Computed values

| crystal | symmetry | system | functional | remark | result |
|---|---|---|---|---|---|
| wurtzite ZnO | - | Ce at the Zn position, net charge +2 e | HSE06 | - | smallest eigenvalue of the on-site force-constant matrix of Ce 15.9 eV/Å²; intermediate principal value of the onsite force-constant tensor Φii of the cerium atom 22.1 eV/Å²; maximum principal value of the onsite force-constant tensor Φii of the cerium atom 22.1 eV/Å² |
| attack of aqueous OH⁻, accompanied by N(CH₃)₄⁺, that breaks the Ge–Ge bond of the Ge cluster model GeH(OH)₂-GeH₃ | - | 3 extra explicit H2O, [preassociated etchant] = 1 M, associative mechanism | PBE0-D3(BJ)/SMD//B3LYP-D4 | this method missed its lab check; ωB97M-V's barriers for Ge and SiGe are far above those from measured etch rates | overall free-energy barrier ΔG‡ (25 °C, largest climb from the reactants or any earlier minimum) 63.1 kJ mol⁻¹; log10 of the pseudo-first-order Eyring rate constant per bond in s⁻¹ at 25 °C and 1 mol/L preassociated etchant 1.7 |
| Os2Al3 | I4/mmm | free-standing 0.63 nm diameter [110] nanowire, 10 atoms per repeat, as Al6Os4, 300 K, current along the wire | PBEsol + non-self-consistent spin-orbit coupling on rescaled r2SCAN geometries | not checked against measurements; functionals differ widely on its moments; very sensitive to the Fermi level | G_ball (ΔEF = -0.2 eV) 2.82 G₀; G_ball (ΔEF = -0.1 eV) 1.81 G₀; G_ball (ΔEF = +0.1 eV) 4.12 G₀; G_ball (ΔEF = +0.2 eV) 2.77 G₀ |
| AlAs:Te (F-43m, N_Te = 6.8×10²⁰ cm⁻³, 3.12% of As sites) | - | neutral dopants in a periodic supercell, undoped r2SCAN lattice parameters, without SOC | HSE06 on r2SCAN geometries | not checked against measurements | EF − EC 0.323 eV |
| bare Mo(110) surface | - | C atom (bonded to H, 2 C and Hf, and to Mo of the surface) of intact adsorbed HfCp(NMe2)3, adsorbate coverage of 0.89 per nm² | r2SCAN ΔSCF on r2SCAN+rVV10 geometries | its lab check passed, but had no case like this; partly dissociated, with a bond stretched by over 18% | C 1s binding energy (referenced to the Fermi level, calibrated to one measured line) 284.03 eV |
| silanol-terminated SiO₂ (α-cristobalite, (101) face) with 4.9 single ≡Si–OH sites per nm² | - | Cl atom (in Cl2H2O2V; bonded to V) of the adsorbed product of the step O-VOCl2* + H2O → O-VCl2(OH)2* (earlier: VOCl3 binds at O-H and loses Cl as HCl), adsorbate coverage of 0.61 per nm² | r2SCAN ΔSCF on r2SCAN+rVV10 geometries | its lab check passed, but had no case like this; the product may have lower forms | Cl 2p3/2 BE (vs. E_vac of the adsorbate-free surface, one-point calibration to experiment) 205.19 eV |
| reaction Ru(C2H5)Cp(CO)2* → Ru(cyclo[CCHCHCHCH])(C2H5)(CO)2* + H* on Ru(10-15) precovered with 4.1 C2H5 per nm² | - | in-plane cell area 1.69 nm² | RPBE//rev-vdW-DF2 | the barrier may be far too high, as the path may not begin at the reactant's lowest pose; the reactant is unbound in this method, so this means little | activation energy from the adsorbed reactant 1.54 eV |
| TiAl | P4/mmm | randomly placed Cl atoms on Al sites, 5.9 per 100 lattice sites, or 12% of the Al sites | PBEsol | many defects may have changed form on relaxing | crystal density 3.90 g/cc; (V − V_perfect)/V_perfect at equal number of lattice sites (uncertainty ≥ 0.5 pp) 2.2 % |